Simulation summary

HSEsol run on SnPbS₂(112̄0) (R3̄m, rhombohedral), 4.2 Å film finished: calculated minimum direct energy gap = 2.190 eV
HSE06@PBE run on Pt₂HfS₆ (P3̄1m, trigonal), freestanding sheet, 1 layer finished: calculated minimum direct energy gap = 2.504 eV
BLYP run on MoSSe (C2/m, monoclinic), freestanding sheet, 1 layer finished: calculated minimum direct energy gap = 1.663 eV
DFT-PBE run on Si₂CGe(112̄0) (P3m1, trigonal), 6.9 Å film (remark: doubtful: the gap is so narrow that the bands may be crossed or inverted) finished: calculated minimum direct energy gap = 0.452 eV